Simulation summary

Within r²SCAN with the RPA's correction, a neutral Hf vacancy in rhombohedral ordered Hf0.25Zr0.75N (No. 166) is found to have a RPA-corrected E_f(V_Hf) of 2.63 eV.